Ca2CdSe3 (Cc) / r2SCAN+rVV10 / magnetic moment: 0.00 μB per atom
Sr3Ga3N5 (P-1, No. 2), wavelength: 470, thickness: 400, diameter: 20, bias: 0.8, gap: HSE06, bands: semilocal / a photodiode's simulation (drift-diffusion, with HSE06's gap and AMSET on r2SCAN's bands) / photodiode bandwidth: 10.02 GHz / quantum efficiency at 470 nm: 27 % / bandwidth-efficiency product: 2.66 GHz / saturation current density: 4336.0 A/cm²
CaSn2As2 (R-3m) / vdW-DF-cx / magnetic moment: 0.00 μB per atom
CdZn3Te4 (P-43m, No. 215) / r2SCAN+rVV10 / density: 5.73 g/cm³ / energy above competing phases: 11 meV/atom / cohesive energy: 2.57 eV/atom